First-principles data

MS2 run on CuTl3P2Te2 in #115 finished: V/N = 29.0 Å3/atom